## isolated Fe atom on free-standing monolayer h-BN with a four-atom hole (one N and its 3 neighbours) passivated by one H on each of its 6 rim atoms, transition state for permeation through the layer
r2SCAN+rVV10 results
shortest Fe-H distance: 2.09 Å